Simulation summary

Au3 Na2 Rb1 Sb2 (No. 166) | r²SCAN | magnetic moment per atom 0.00 μB/atom
CuNiO2 (I41/amd) | r2SCAN+U | largest local moment 1.68 μ_B | saturation magnetization 0.00 T | abs((N_↑ − N_↓)/(N_↑ + N_↓)) at EF 0.0 % | energy advantage of parallel spin alignment over the best alternative arrangement -37 meV per magnetic atom